a NaCl-type ThSb(111) slab (a half layer of Th termination above Sb) was studied in r²SCAN+rVV10, where its work function φ equals 2.74 eV. Within r²SCAN+rVV10, a random alloy of Mg0.25Zn0.75Te in P63mc is found to have an average nearest-neighbor distance d(Mg–Te) of 2.76 angstrom and an average nearest-neighbor distance d(Zn–Te) of 2.64 angstrom. Within r²SCAN+rVV10, a substitutionally disordered alloy of (Bi0.875Ru0.125)2Te3 in R-3m is found to have an average nearest-neighbor distance d(Bi–Te) of 3.16 angstrom and an average nearest-neighbor distance d(Ru–Te) of 2.72 angstrom. Within r²SCAN with HSE06 band edges, pseudowollastonite-type YSiO2N in C2/c (remark: By its imaginary polar vibration the perfect crystal would distort at 0 K, and these numbers are for the undistorted form) is found to have a p-type pinning level above the valence band edge of 2.53 eV and a depth of the n-type pinning level below EC of 1.70 eV. Interstitial H in Hf7ZrO16 in P1 was studied in DD-RSH-CAM, where its trap level Et − Ev (1+/1-) equals 4.72 eV and its trap depth Ec − Et (1+/1-) equals 2.23 eV. Within r²SCAN with HSE06 band edges, the point defect P_Si in devitrite (Na2Ca3Si6O16) (Wyckoff 2i, x = 0.29, y = 0.92, z = 0.65, growth conditions giving the defect its lowest formation energy) is found to have a formation energy for EF in the middle of the band gap of 0.56 eV. The point defect H_i in Na2Se3 in Pnma was studied in r²SCAN with HSE06 band edges, where its trap level Et − Ev (1+/1-) equals 0.55 eV and its trap depth Ec − Et (1+/1-) equals 0.85 eV. Within r²SCAN with HSE06 band edges, the vanadium self-interstitial in brannerite-type MgV2O6 (in the growth limit that most favours this defect) is found to have a defect formation energy of the +5 charge state for EF at the valence band edge of -8.03 eV, a defect formation energy of the +2 charge state for EF at the valence band edge of -2.62 eV and a defect formation energy of the 0 charge state for EF at the valence band edge of 3.50 eV.